[r²SCAN] rhombohedral Co2Fe2Ge (space group R-3m, #166): largest atomic moment = 2.85 μB, magnetisation = 1.72 T, size of the spin polarisation at Fermi level = 24 %, lead of parallel spins over the best other order = 133 meV per magnetic atom
[HSE06+D3] Bi3InSe6 (space group R3m), neutral Se vacancy: change of the net moment by a vacancy = 0.00 μB
[r2SCAN+rVV10] rhombohedral O12Sc6W (space group R-3, #148): bulk modulus = 185 GPa
[r²SCAN] trigonal AlGe2TmZn (space group P3m1, #156): density = 6.78 g/cm³, energy above competing phases = -32 meV/atom, states at Fermi level = 0.15 per eV per atom
[r2SCANh] monoclinic As16NP15Si16Zn16 (space group C2, #5): energy of formation = -0.34 eV per atom
[DD-RSH-CAM, as a correction to r2SCAN+rVV10] NaLa2TaO6 (space group P21/c), (011) surface (remark: about 1.7 eV more on a face of like energy): ionisation energy by DD-RSH-CAM = 5.99 eV, electron affinity by DD-RSH-CAM = -0.99 eV
[r2SCAN+rVV10] HfSe2Br2 (space group C2/m): shear modulus = 15 GPa, Young's modulus = 38 GPa
[HSE06] triclinic C7OS8Y16 (space group P-1, #2), non-spin-polarized: volume = 18.6 Å³ per atom